Within r2SCAN meta-GGA, Nd2SmPa3O12 in P-3m1 is found to have an E_f of -3.97 eV per atom. Within r2SCAN meta-GGA, Sr2NiNbO6 in I4/m is found to have an E_f of -2.68 eV per atom. Experiment gives CdSiP2 (I-42d) a formation enthalpy of -108.8 kJ/mol. CdSiP2 in Pna21 was studied in r2SCAN+rVV10, where its E_f equals -0.28 eV per atom. In experiments on CrB2 (P6/mmm), the formation enthalpy is -130 kJ/mol (298 K). Within r2SCAN meta-GGA, CrB2 (chromium diboride) in P63/mmc is found to have an E_f of -0.34 eV per atom. PtTi13O28 in C2 was studied in r2SCAN+U, where its E_f equals -3.09 eV per atom. Within HSE06 hybrid DFT, MgNiO2 in I4/mmm is found to have an E_f of -2.15 eV per atom. Ir2Ga2Ge in Pbcn was studied in r2SCAN meta-GGA, where its E_f equals -0.45 eV per atom. TlGa5O8F2 in C2/m was studied in rev-vdW-DF2, where its E_f equals -1.83 eV per atom. Within r2SCAN meta-GGA, CaLu2O4 in P4122 is found to have an E_f of -3.60 eV per atom. Within r2SCAN+rVV10, SnGe3Se4 in Pm is found to have an E_f of -0.27 eV per atom. Within r2SCAN meta-GGA, Ta4Ni2Pt3 in I4/mmm is found to have an E_f of -0.49 eV per atom. Ti2VMo2Rh3C4 in P63/mmc was studied in r2SCAN meta-GGA, where its E_f equals -0.46 eV per atom. Hf24Os30Ga11 in I4/m was studied in r2SCAN meta-GGA, where its E_f equals -0.64 eV per atom. GdZr6ReO16 in I422 was studied in r2SCAN meta-GGA, where its E_f equals -3.38 eV per atom. Within r2SCAN meta-GGA, Ca5Zn3Ge4O16 in P-1 is found to have an E_f of -2.39 eV per atom. Within DFT-LDA, Ni6GeP2 in P-62c is found to have an E_f of -0.53 eV per atom. Lu2UHfO8 in I-4m2 was studied in HSE06 hybrid DFT, where its E_f equals -3.53 eV per atom. BaCa2H5F in P4/nmm was studied in r2SCAN meta-GGA, where its E_f equals -1.22 eV per atom. Hg4BeSe5 in I-4 was studied in HSEsol, where its E_f equals -0.43 eV per atom. Within r2SCAN+rVV10, CsPd2S3 in R-3m is found to have an E_f of -0.75 eV per atom. TlAgHg2S4 in Pmn21 was studied in r2SCAN+rVV10, where its E_f equals -0.20 eV per atom. Pd5AlTe in P4/mmm was studied in r2SCAN meta-GGA, where its E_f equals -0.51 eV per atom. Within r2SCAN+rVV10, Mg in P2/m is found to have an E_f of 0.06 eV per atom. Nb4Rh17Te4 in Amm2 was studied in r2SCAN meta-GGA, where its E_f equals -0.51 eV per atom.